According to r2SCAN ΔSCF, the Zn–As complex (Zn_Ga–As_N) in hexagonal gallium nitride (charge -1, atom: Zn with 3 N at 2.00 Å and 1 As at 2.26 Å, part of the defect) (remark: such values missed their lab check, which had only other elements) has a core-level Zn 2p binding-energy shift (relative to Zn on Ga's site at charge -1) of 0.17 eV, an initial-state part of the Zn 2p shift (relative to Zn on Ga's site at charge -1) of 0.54 eV and a final-state (screening) part of the Zn 2p shift (relative to Zn on Ga's site at charge -1) of -0.37 eV.
At the rev-vdW-DF2 level, the reaction 3 Al(CH3CH(CH2)CH3)3(g) + Ni(CH2CHCH2)Cp(g) → NiAl(s) + Al(CH3CH(CH2)CH3)2Cp(g) + Al(CH3CH(CH2)CH3)2(CH2CHCH2)(g) + 5 CH3C(CH2)CH3(g) + 5/2 H2(g) (remark: this method missed its lab check, putting depositions too far uphill) shows an electronic reaction energy of 1.30 eV, a reaction free energy with each gas at 1 bar (200 °C) of -3.28 eV, a reaction free energy with each gas at 1 bar (300 °C) of -4.09 eV and a reaction free energy with each gas at 1 bar (400 °C) of -4.91 eV.
At the r2SCAN with half a core hole level, an O atom (neighbours Ga at 1.79 Å (which has 4 O), In at 2.15 Å (6 O), In at 2.16 Å (6 O); 3.67 Å from the defect) at an O vacancy (charge 0; the missing O was bonded to 1 In and 2 Zn; nearest metals In at 1.2 Å, Zn at 2.3 Å, Zn at 2.4 Å, In at 3.0 Å and Zn at 3.1 Å) in amorphous In-Ga-Zn oxide (In:Ga:Zn = 2:1:3) (1 eV broadening, energy scale calibrated to ZnO's measured peak) (remark: not checked against measurements; a learned potential made the glass; includes a lasting rearrangement of the glass) shows a peak cross-section of the O K-edge absorption (1st of 2 peaks) of 1.04 Mb and a peak cross-section of the O K-edge absorption (2nd of 2 peaks) of 1.04 Mb.
According to r2SCAN+rVV10, a shorted capacitor of tetragonal (P4mm) PbZr0.5Ti0.5O3 (001) between Ni(001) electrodes (17 cation planes thick, ending in PbO, ordered alloy, fcc Ni strained to fit the film, single domain, planes counted from the interface that the polarization points away from) (remark: not checked against measurements; an interface reacted) has an out-of-plane polar cation-anion offset in cation plane 13 of 0.48 Å, an out-of-plane polar cation-anion offset in cation plane 14 of 0.36 Å, an out-of-plane polar cation-anion offset in cation plane 15 of 0.46 Å, an out-of-plane polar cation-anion offset in cation plane 16 of 0.37 Å and an out-of-plane polar cation-anion offset in cation plane 17 of 0.39 Å.
According to ωB97X-D3(BJ), the gas-phase protolysis Cu(dmap)2 + (CH3)2NNH2 → Cu(CH3N(CH3)NH)(dmap) + Hdmap (Hdmap: 1-dimethylamino-2-propanol, dmap: 1-dimethylamino-2-propoxide) has an activation entropy at 298 K and 1 bar (from separated reactants, doublet path) of -200.9 J/(mol K) and a zero-point contribution to the activation enthalpy (from separated reactants, doublet path) of -5.0 kJ/mol.
According to rev-vdW-DF2, Al(CH3CH(CH2)CH3)3 adsorbed on Al-terminated RuAl(100) precovered with 22.3 Ru per nm² (surface cell area 1.61 nm²) (remark: a bond is so stretched that an adsorbate may be little more than its pieces; an adsorbed state may be short-lived; it may split as it lands; the search may have missed a lower arrangement of the layer) has a net Bader charge on the adsorbate of 0.58 e, a work function change on adsorption of -0.88 eV and a highest harmonic wavenumber of the adsorbate of 3003 cm-1.
According to HSE06-D3(BJ)//r2SCAN+rVV10 with a CCSD(T) cluster correction, the reaction O-Al(NMe2)2* + NH3 → O-Al(NH2)(NMe2)* + HNMe2 (co-reactant's ligand exchange; following O-H* + Al(NMe2)3 → O-Al(NMe2)2* + HNMe2; the grafted Al is bonded to one O and one OH of the surface) on α-cristobalite SiO2(101) surface with 4.9 single silanol groups/nm² (1.63 nm² supercell) (remark: not checked against measurements) has a reaction energy (from the separated reactants to the separated products) of 0.80 eV, a reaction energy (from the separated reactants to the adsorbed products, before desorption) of -1.11 eV and a desorption energy of the gaseous product of 1.91 eV.
According to hybrid DFT (HSE06), the N–Ca complex (N_O–Ca_Y) in cubic yttria (charge +1, spin 1/2, on the Y site with 6 O at a mean 2.28 Å, about C1 symmetry, nucleus: O with 4 Y at 2.22 to 2.35 Å, 3.01 Å from the atom with the most spin) (remark: the sign means little, as η is near 1) has a quadrupole coupling eQVzz/h of ¹⁷O of -0.54 MHz and a field-gradient asymmetry η of 1.
According to transition-state theory with Eckart tunneling on PBE0-D3(BJ)//ωB97X-D3(BJ), the bimolecular oxidative-addition reaction between Ir(CH2CHCH2)(CO)3(g) and CH4(g) producing IrH(CH2CHCH2)(CH3)(CO)3(g) (remark: the same calculation in ωB97M-V missed its lab check on rates; may be far slower at low pressure) has a log10 of the rate constant in cm³ molecule⁻¹ s⁻¹ (100 °C, high-pressure limit) of -35.1, a log10 of the rate constant in cm³ molecule⁻¹ s⁻¹ (200 °C, high-pressure limit) of -30.3, a log10 of the rate constant in cm³ molecule⁻¹ s⁻¹ (300 °C, high-pressure limit) of -27.1 and a log10 of the rate constant in cm³ molecule⁻¹ s⁻¹ (400 °C, high-pressure limit) of -24.9.
At the ωB97M-V/C-PCM//B3LYP-D4 level, the aqueous oxidation of the Si-Ge bond of Si(GeH3)2(OH)-GeH3 (a cluster model of SiGe) by H2O2 with HF (3 further explicit waters, etchant at 1 mol/L, its parts already together, multistep oxidation) (remark: this method missed its lab check; a structure keeps a stray imaginary mode) shows a Gibbs energy of the second transition state relative to the separated reactants (Ge-O forms, Si-Ge breaks, O-O breaks and 4 H transfers, 25 °C) of 94.9 kJ/mol.
At the r2SCAN on r2SCAN+rVV10 geometries level, an unsupported 8-cation-layer Hf0.5Zr0.5O2 (111) slab cleaved from the centrosymmetric orthorhombic Pbcn phase (bare slab with cations ordered in alternating Hf and Zr planes, Miller indices for a 4.9 × 5.7 × 5.2 Å cell) (remark: not checked against measurements) shows an energy of the crystal that it was cut from relative to the bulk monoclinic (P21/c) phase of 107.4 meV per cation.
According to DD-r2SCAN, a Cr-on-Sn substitution in rutile tin dioxide in P4_2/mnm (overall spin moment 2 μB when the defect charge is 0, 3 μB when it is -1) (remark: such values missed their lab check) has an emission width at 0 K (electron capture at charge 0) of 0.60 eV and an emission width at 0 K (hole capture at charge -1) of 0.57 eV.
According to DFT (LDA), parallel bilayer GaSe sliding from the AbbA BccB to the AbbA CaaC configuration (at 2 GPa vertical pressure, sites listed from the bottom up, capitals for anions) (remark: not checked against measurements) has a 2D elastic constant C11 of one layer of 80.8 N/m and a 2D elastic constant C12 of one layer of 19.1 N/m.
At the TASK level, N on Si's site near the interface of SiO2 on Si(001) (8.9 Å into the Si from interface 1, at a site bonded to 4 Si) (remark: one site in one model; the same calculation in HSE06 missed its lab check) shows a transition level above valence band of Si (+1/0) of 0.07 eV and a transition level above valence band of Si (0/-1) of 0.78 eV.
At the r2SCAN ΔSCF level, a Zn atom (neighbours O at 1.96, 2.07, 2.14 and 2.16 Å; H at 1.82 Å; nearest metal Zn at 2.96 Å; 1.82 Å from the defect) at two interstitial H from a split H2 (charge 0; as one H on metal and a hydroxyl; the metals nearest to either H are Zn at 1.8 Å, In at 2.0 Å, Zn at 2.5 Å, In at 2.6 Å and In at 2.6 Å) in In-Zn-O in the amorphous phase (In:Zn at. ratio 2:1) (remark: not checked against measurements; a learned potential made the glass) shows a core-level Zn 2p binding-energy shift (relative to its element's mean in the defect-free film) of 0.11 eV.
At the PBEsol on HSE06 geometries level, a Ru-on-Ti substitution in rutile (titanium dioxide) (charge +1, spin 3/2, about D2h symmetry, nucleus: Ti with 6 O at 1.93 to 2.02 Å, 3.59 Å from the atom with the most spin, mean of 4 alike) (remark: not checked against measurements) shows a quadrupole coupling eQVzz/h of ⁴⁷Ti of -17.8 MHz.
At the r2SCAN+rVV10 level, the etch step (*Si)2(*SiF)SiF + F(g) → (*Si)2SiF2 + *SiF• (F• breaking the Si-Si dimer bond; biaxially strained by -2%) on F/Si(100)-(2×1) with F-Si-Si-F dimers (1.14 nm² surface cell) shows a change in the cell's outward dipole (with the products adsorbed, from the surface before the step) of 0.01 e Å.
According to r2SCAN+rVV10, antipolar orthorhombic (Pbca) HfO2 with Lu on 6.25% of the cation sites and compensating vacancies on 1.56% of the O sites (clamped to the polar phase's (001) plane at -2% biaxial strain, in its own lowest orientation, one quasi-random Hf30Lu2O63 cell) has an effective coordination number of Lu of 6.4, a mean bond length of Lu of 2.214 Å, an effective coordination number of Hf of 6.7, a mean bond length of Hf of 2.131 Å, an effective coordination number of O of 3.4 and a mean bond length of O of 2.132 Å.
At the r2SCAN on HSE06 geometries level, a Sr-on-Ga substitution in monoclinic gallium(III) oxide (charge +1, spin 1, on the Ga site with 6 O at a mean 2.00 Å, about Cs symmetry, nucleus: Ga with 6 O at 1.93 to 2.08 Å, 4.11 Å from the atom with the most spin, mean of 2 alike) (remark: a lower, rearranged state exists; the isotropic part lacks core polarization; in a test radical the isotropic part was over 25% off the all-electron value) shows an isotropic ⁶⁹Ga hyperfine coupling a of -17.6 MHz and an axial ⁶⁹Ga hyperfine coupling b (A∥ = a + 2b) of 1.05 MHz.
According to r2SCAN molecular dynamics, one impact of a neutral 50 eV Ar atom on β-Si3N4(0001) with 6.0 NH2 and 6.0 NH per nm², after adding 5.3 HCl per nm² (incident along the normal, aimed at a point 0.1 Å from the highest Si atom, on a line that passes 1.22 Å from H 4.1 Å above the top and 0.33 Å from H 3.1 Å above the top, slab at 0 K) (remark: not checked against measurements; one trajectory, not a mean) has an exit angle of the NH3 (from the loose NH4) ejected from the front (from the normal) of 8 degrees.
According to hybrid DFT (HSE06), Y on Al's site in wurtzite AlN in P63mc (net spin 1 μB at charge +1 and 0 μB at charge 0) has a mass-weighted displacement ΔQ between the charge states (+1/0) of 1.77 amu^½ Å and a largest displacement of an atom between the charge states (+1/0) of 0.17 Å.
At the harmonic transition-state theory on rev-vdW-DF2 level, SiH(CH3)3* → Si(CH3)3* + H* on Mo(110) already carrying 2.9 × 10¹⁴ (CH3)3CN/cm² (surface cell area 1.75 nm²) (remark: this method missed its lab check on clean surfaces' barriers; the saddle is mainly another motion than the bond's breaking; may be too fast, as any rise to the separated fragments isn't counted) shows a log10 of the forward rate constant in s⁻¹ (200 °C) of 5.3, a log10 of the forward rate constant in s⁻¹ (300 °C) of 6.2 and a log10 of the forward rate constant in s⁻¹ (400 °C) of 6.8.
According to DD-r2SCAN, Cu on Ge's site in rutile GeO2 in P42/mnm (net spin 3 μB at charge 0 and 2 μB at charge -1) (remark: from an extrapolated curve; such values missed their lab check) has a relaxation energy (charge 0, from the geometry of charge -1) of 1.17 eV and a Huang Rhys factor (charge 0, from the geometry of charge -1) of 26.
At the rev-vdW-DF2 level, Si2Cl6* → 2 SiCl3* on mixed Ni/Si-terminated NiSi(111) with 2.6 PF3/nm² preadsorbed (surface cell area 1.16 nm²) (remark: this method missed its lab check on clean surfaces' barriers; only an estimate, as no saddle converged; the clean surface's value is doubtful; further bonds break past the saddle; it binds differently on the clean surface) shows an energy of the transition state less that on the clean surface, both relative to the gas of 0.67 eV.